First-principles data

[the RPA on formation and cohesion (on r²SCAN's orbitals)] SrNaP in P-62m: cohesive energy in the random-phase approximation = 2.94 eV atom⁻¹, random-phase-approximation (RPA) formation energy = -0.98 eV atom⁻¹
[the RPA on formation and cohesion (on r²SCAN's orbitals)] Ba₃Na₄P₄ in Immm: cohesive energy in the random-phase approximation = 2.95 eV atom⁻¹, random-phase-approximation (RPA) formation energy = -0.88 eV atom⁻¹